DFT results

| Formula | Symmetry | Functional | Magnetic moment [μB per atom] |
|---|---|---|---|
| Li2RuCl6 | R-3 | r2SCAN+D3(BJ) | 0.22 |